DFT results

MgCu2In [Fm-3m], (110) surface, 4.4 Å film by r²SCAN (remark: doubtful) => work function 4.03 eV
Pd2Si(3 1 1) slab [Fm-3m, #225], 11.9 Å thin film by r²SCAN+SOC => work function 4.52 eV; vs observed: Pd2Si (P-62m): work function = 5.1 eV (approximate mid-value of reported values)
MgLaGa2Al(1 0 0) slab [I-4m2, #119], 6.5 Å thin film by GGA-PBEsol => work function 4.06 eV
PdZrSb2, (100) film, with a thickness of about 8 Å, orientation given in the ordered crystal's own axes by mBEEF => work function 4.50 eV
Zr3C, (11-20) film, thickness ≈ 8 Å, Ta substituted for the outermost Zr by HSE => work function 3.48 eV
Mg3ScNi4 [P4/mmm], (110) surface, 4.4 Å film by r²SCAN+rVV10 => work function 3.49 eV
NiAgCu2 [R-3m], (11-20) surface, 7.9 Å film by GGA-PBEsol => work function 4.33 eV
Sc2CoAl3(10-10) slab [P63/mmc, #194], 4.5 Å thin film by r²SCAN => work function 3.54 eV